DFT results

crystal  symmetry  system  method  remark  result
Ga2NiPt  P4/mmm, no. 123  -  revPBE  -  density of states within about 0.2 eV of the Fermi level 0.455 states/eV per atom; mean Fermi velocity 6.490 10⁵ m/s
ordered Hf0.25Zr0.75N  Imm2, no. 44  -  DFT-LDA  -  density of states within about 0.4 eV of the Fermi level 0.264 states/eV per atom
(010) Al2GaInSb4 surface  Cm, no. 8  4.4 Å thick  DFT (PBEsol)  -  mean distance to the nearest neighbour 2.642 Å; distance between the film's outermost nuclei 2.952 Å; shortest distance between two atoms 2.602 Å
C15 Pt2Na  Fd-3m, no. 227  neutral O(i), Pt-rich limit, 24-atom supercell  DFT (PBE)  -  defect formation energy 0.6 eV
lithium gallium selenide  P-4m2, no. 115  Co(Li), sublattice concentration 1/8  MACE-MPA-0 (machine-learned potential)  -  substitution energy 2.5 eV
Ca3AsBr3  Pm-3m, no. 221  -  DFT-LDA  -  volume 28 Å³ per atom
ReWS4  Cm, no. 8  two-dimensional crystal, 1L nanosheet  PBE+D3(BJ)  -  energy of formation -0.6 eV per atom
In3Sc2YN6  C2/m, no. 12  -  DFT (PBE)  doubtful  hole mass (harmonic mean over directions) 0.679 m_e